Calculated properties

DD-PBE0 on HSE06 geometries predicts that the Zr–Ta complex (ZrHf–TaHf) in baddeleyite-type HfO2 (charge -1, spin 1, about C1 symmetry, nucleus: Ta with 7 O at 2.10 to 2.26 Å, part of the defect and with the most spin) (remark: transition-metal guests' couplings missed their lab check; the orbital term is left out, and may be large; the isotropic part lacks core polarization) has an A_dip(¹⁸¹Ta) (A∥ = A_iso + 2A_dip) of -19.2 MHz.